Calculations on the Pt_Si–Liᵢ pair in diamond cubic silicon (charge -1, spin 1, about Cs symmetry) with PBEsol on HSE06 geometries (remark: the ground state is unsure; sensitive to the k-mesh) yield a summed spin population Σρ(Li) of 0.03 electrons, a summed spin population Σρ(Pt) of 0.28 electrons and a summed spin population Σρ(Si) of 1.69 electrons.